First-principles data

DFT (r2SCAN) run on rhombohedral KS₂Yb in R-3m, rhombohedral, (0001) face, terminated by a half-occupied layer of K, with S beneath finished: surface energy = 0.6 J/m²
r2SCAN with HSE06 band edges run on tetragonal PdSe in P4₂/mbc, tetragonal, Se-site S (S_{Se}), Wyckoff position 8g (0.4, 0.9, 0.25), chemical potential limit giving the lowest defect formation energy finished: formation energy with Fermi level in mid gap = 0.05 eV
hybrid DFT (HSE06) run on trigonal InLiMo₃O₈ in P3m1, trigonal, O-site F (F_{O}), Wyck. 3d, x/a = 0.16, y/b = 0.84, z/c = 0.78 (remark: further charges may be stable) finished: transition level above valence band (+1/0) = 2.11 eV, transition level below conduction band (+1/0) = 0.58 eV
r2SCAN with HSE06 band edges run on triclinic FO₁₇Pr₅Se₃Si₂ in P-1, triclinic, H interstitial defect (Hᵢ), defect formation energy minimized over growth conditions finished: formation energy with Fermi level in mid gap = 1.17 eV
DFT (r2SCAN) run on orthorhombic Si₄Y₅ in Pnma, orthorhombic, (100) face, Si-terminated, with 2 Y beneath finished: outer atoms move out from slab middle (Si) = -0.11 Å
hybrid DFT (HSE06) run on rhombohedral Sb₂SnTe₄ in R-3m, rhombohedral, (0001) face, Te-terminated, with Sb beneath, from the bulk band edges finished: electron affinity = 4.2 eV
r2SCAN with HSE06 band edges run on monoclinic Ca₃Hf₄O₁₂Sr in Pm, monoclinic, Hf on the Ca site (Hf_{Ca}), Wyckoff site 1a, x = 0.48, y = 0, z = 0.51 (remark: further charges may be stable) finished: zero phonon line (hole capture at charge +1) = 5.37 eV, relaxation energy (hole capture at charge +1) = 1.14 eV, mean phonon energy (hole capture at charge +1) = 59 meV, lower bound on the Huang Rhys factor (hole capture at charge +1) = 19.4, classical barrier to nonradiative capture (hole capture at charge +1) = 3.93 eV, emission peak if radiative (hole capture at charge +1) = 4.23 eV
r2SCAN+rVV10 run on Pb0.5Mn0.5Se in Fm-3m, random alloy finished: volume = 25 Å³ per atom
r2SCAN+rVV10 with HSE06 band edges run on AgMg2AlTe4 in I-42m, Al vacancy, in the growth that favours it most finished: formation energy with Fermi level in mid gap = 1.95 eV
hybrid DFT (HSE06) run on trigonal BBrO₃Pb₂ in P321, trigonal, O self-interstitial (Oᵢ) (remark: further charges may be stable) finished: transition level above valence band (0/-2) = 1.45 eV, transition level below conduction band (0/-2) = 2.84 eV
DFT (r2SCAN) run on In3GaO6 in R-3 finished: volume = 12 Å³ per atom
r2SCAN+rVV10 with HSE06 band edges run on rhombohedral As₂Te₃, Te vacancy (V_{Te}), growth environment most conducive to this defect, lattice site 6c (0, 0, 0.22) (remark: further charges may be stable) finished: formation energy with Fermi level at valence band top (charge +2) = 0.21 eV, formation energy with Fermi level at valence band top (charge 0) = 0.80 eV